Computed values

r2SCAN predicts that intermetallic Cr₂CoNi₆ (Fmmm) has a volume of 11 Å³ per atom.
r2SCAN+rVV10 gives Rb₄In₂S₅ (rubidium indium sulfide) (P1̄) a volume of 31 Å³ per atom.
r2SCAN+rVV10 gives LiTl₃U₃Se₈ (lithium thallium uranium selenide) (R3̄m) a volume of 30 Å³ per atom.
r2SCAN+U gives FeSeO₄·H₂O (C2/c) a volume of 11 Å³ per atom.
r2SCAN gives Nb₄CTe₅ (C2/m) a volume of 23 Å³ per atom.
r2SCAN predicts that intermetallic Cu₂MnGa (Fm3̄m) has a volume of 13 Å³ per atom.
r2SCAN+rVV10 predicts that TlLaMgBr₆ (thallium lanthanum magnesium bromide) (P3̄1c) has a volume of 35 Å³ per atom.
r2SCAN+rVV10 gives C₉H₁₈AgClN₆S₃ (R3c) a volume of 10 Å³ per atom.